Simulation summary

crystal, symmetry, system, functional, remark, result
C at the Σ13 (510)[001] STGB in fcc Cu, -, 1 solute atom per 0.98 nm², PBEsol, only its sign in r2SCAN was checked against measurements, Rice-Wang change in the work of separation per solute atom (negative if embrittling) (solute at its most stable site on either fracture surface) -0.12 eV
clean molybdenum (110) surface, -, "reaction MoO2Cl2 → MoOCl2* + O* at a full inhibitor layer of butylphosphonic acid (bound by BuPO3H2 → PC4H10O3* + ½ H2; 5.9 per nm²), 1.54 nm² periodic slab model", rev-vdW-DF2//r2SCAN+rVV10, "not checked against measurements; a structure isn't fully relaxed; from a constrained structure, not a true saddle; its electronic state is in doubt; the inhibitors move aside, over an unknown barrier", "transition-state energy (relative to the separated reactants) 4.82 eV; shift of the transition-state energy by the inhibitor (inhibited less uninhibited surface, each at its best site) 9.46 eV"
Cl on O's site in amorphous InGaZnO4, -, "at an O site originally bonded to Ga at 1.92 Å, Zn at 1.94 Å, Zn at 1.99 Å, Zn at 2.06 Å", DD-PBE0, a learned potential made the glass; not checked against measurements; one site in one model, "reaction energy of filling the O vacancy (negative if favourable) (from ½Cl2, charge 0 when empty and +1 when filled, Fermi level at the conduction band minimum) -2.00 eV; reaction energy of filling the O vacancy (negative if favourable) (from ½Cl2, charge +2 when empty and +1 when filled, Fermi level at the conduction band minimum) -3.30 eV"
bare Ir(111), -, "Si atom (in C6H18N3Si; bonded to 3 N, and to Ir of the surface) of reacted SiH(NMe2)3 (split into C6H18N3Si (on Ir) and H (on Ir)), coverage 0.98 per nm²", r2SCAN ΔSCF on r2SCAN+rVV10 geometries, not checked against measurements; other products may be lower, "core-level Si 2p3/2 binding-energy shift (relative to Si bonded to H and 3 N in gaseous SiH(NMe2)3, after adding the adsorbate-free surface's work function) 0.32 eV; initial-state part of the Si 2p3/2 shift (relative to Si bonded to H and 3 N in gaseous SiH(NMe2)3, after adding the adsorbate-free surface's work function) 2.86 eV; final-state (screening) part of the Si 2p3/2 shift (relative to Si bonded to H and 3 N in gaseous SiH(NMe2)3, after adding the adsorbate-free surface's work function) -2.54 eV"
an isolated pair of neutral Na and Pt atoms, -, lowest electronic state found, scalar-relativistic r2SCAN, -, highest occupied orbital energy (2 Å apart) -4.61 eV; highest occupied orbital energy (2.2 Å apart) -4.39 eV
a-InGaZnO (In:Ga:Zn = 1:2:1), -, "In atom (neighbours O at 2.13, 2.13, 2.21, 2.21, 2.27 and 2.32 Å; nearest metal Ga at 3.04 Å; 3.41 Å from the defect) at an O vacancy (charge +1; the missing O was bonded to 1 In, 1 Ga and 1 Zn; nearest metals Ga at 1.9 Å, Zn at 2.0 Å, In at 2.6 Å, In at 3.1 Å and Ga at 3.4 Å)", HSE06 on r2SCAN geometries, not checked against measurements; a learned potential made the glass; this method's Ga and In couplings were 30 to 70% too small in two measured radicals; the isotropic part lacks core polarization; this form is never the stable one in HSE06, isotropic ¹¹⁵In hyperfine coupling 55.1 MHz; principal ¹¹⁵In hyperfine value (smallest in size) 54.8 MHz; principal ¹¹⁵In hyperfine value (middle in size) 54.9 MHz; principal ¹¹⁵In hyperfine value (largest in size) 55.5 MHz
adsorbate-free Ru(0001), -, "surface Ru atom (bonded to 9 Ru, and to Al of the adsorbate; level with the adsorbate-free surface's top heavy atom; one of 2 alike) beside reacted AlCl3 (split into AlCl2 (on Ru) and Cl (on Ru)), at a coverage of 0.99/nm²", RPBE ΔSCF on r2SCAN+rVV10 geometries, "its lab check passed, but had no case like this; other products may be lower", "core-level Ru 3d5/2 binding energy (from the Fermi level, calibrated to one measured line) 279.48 eV; core-level Ru 3d5/2 binding-energy shift (relative to the substrate's own line) -0.52 eV"
gaseous SiHClBrI⁺, -, "doublet, cation of: bromochloroiodosilane", ωB97X-D3(BJ), -, Si-H distance 1.461 Å; Si-Cl distance 1.977 Å; Si-Br distance 2.206 Å; Si-I distance 2.469 Å; Br-Si-Cl angle 115 degrees; Br-Si-H angle 114 degrees
Pbca-ZrO2 (antipolar orthorhombic polymorph), -, "in-plane lattice fixed to the polar phase's (001) plane at +1% biaxial strain, most stable orientation of this phase", PBEsol, not checked against measurements, shortest edge of the pseudocubic cell 4.983 Å; middle edge of the pseudocubic cell 5.101 Å; longest edge of the pseudocubic cell 5.309 Å
zirconium mononitride (ZrN), #225, fully relaxed (111)[11-2] shear deformation, r2SCAN, past the first instability in r2SCAN, true shear stress (at 49% shear strain) 40.4 GPa; true shear stress (at 52.5% shear strain) 39.1 GPa
monoclinic gallia, -, "N(O)–F(O) pair, charge +1, spin 1/2, on the O site with 3 Ga at a mean 1.91 Å and the O site with 3 Ga at a mean 1.87 Å, about C1 symmetry, nucleus: Ga with 3 O at 1.83 to 1.86 Å and 1 N at 1.90 Å, 1.9 Å from the atom with the most spin", r2SCAN on HSE06 geometries, -, quadrupole coupling eQVzz/h of ⁶⁹Ga 13.7 MHz; net spin on the atom (in its Voronoi cell) -0.004 electrons
an interstitial O2 molecule in amorphous In-Zn oxide (In:Zn = 1:3), -, "at a site beside a void where it rests at charge 0 as a triplet O2 molecule, with O bonded to Zn at 2.36 Å, and O bonded to Zn at 2.31 Å", HSE06 (relaxed in HSE06), "a learned potential made the glass; not checked against measurements, and a related check on crystals missed; one site in one model; includes a lasting rearrangement of the glass", transition level below conduction band (0/-2) 0.78 eV; transition level below conduction band (0/-1) 0.99 eV
N DB (two Si backbonds) + H near the Si3N4/Si(001) interface, -, "a-Si3N4 side of interface 1, d = 3.1 Å", HSE06, one site in one model; a lower structure may be missing; not checked against measurements, passivation reaction energy (negative if exothermic) exchanging atoms with H2 molecules (Fermi level at mid-gap of Si) -1.78 eV
amorphous In-Ga-Zn oxide (In:Ga:Zn = 4:2:3), -, "O atom (bonded to 3 In and 1 Zn; 3.15 Å from the defect) at interstitial H (charge -1; as H on metal; nearest metals In at 1.8 Å, In at 2.0 Å, Ga at 2.1 Å, In at 2.6 Å and In at 3.5 Å)", r2SCAN, such values missed their lab check; a learned potential made the glass; usually not the lowest form at this charge, quadrupole coupling C_Q of ¹⁷O 2.21 MHz; field-gradient asymmetry η 0.89
t-Hf0.5Zr0.5O2 (space group P42/nmc) with uncompensated vacancies on 3.12% of the O sublattice, -, "in-plane cell vectors of the polar phase's (111) plane scaled by -2% biaxial strain, own orientation of lowest energy, one special quasi-random Hf16Zr16O62 cell", r2SCAN+rVV10, "the tetragonal cell is distorted, and is tetragonal only on average; the atoms moved further after the cell was relaxed, which leaves some stress", mean Bader charge of Hf 2.73 e; mean Bader charge of Zr 2.55 e; mean Bader charge of O -1.36 e
isolated neutral H–Ti diatomic system, -, "pair energy minus the sum of the isolated-atom energies, lowest state found", scalar-relativistic MP2, not checked against measurements, interaction energy (0.25 Å apart) 372.7 eV; interaction energy (0.3 Å apart) 256.4 eV; interaction energy (0.35 Å apart) 179.9 eV; interaction energy (0.4 Å apart) 128.2 eV; interaction energy (0.45 Å apart) 92.90 eV; interaction energy (0.5 Å apart) 68.39 eV